When the band of the rock of CH3 bonded to Si (mixed with the motion of the slab's own bonds; 4 modes per cell) at the reacting site before the step O-H* + SiMe3(NMe2) → O-SiMe3* + HNMe2 on α-cristobalite SiO₂(101) surface with 2.4 trimethylsiloxy and 2.4 OH groups per nm² (1.6 nm² cell) is calculated with r²SCAN+rVV10 (remark: not checked against measurements; one of several forms of this termination; less sure, as it couples to atoms that were held), the IR intensity per cell with the field normal to the surface is 64 km/mol.